DFT results

GaInB3As5 (space group Cm) / r²SCAN+SOC (remark: doubtful: it includes the strain energy of another functional's geometry) / E_form 0.0 eV per atom
Sc₃TaO (space group Pm3̄m) / MACE-MPA-0 (machine-learned potential) / E_form -1.1 eV per atom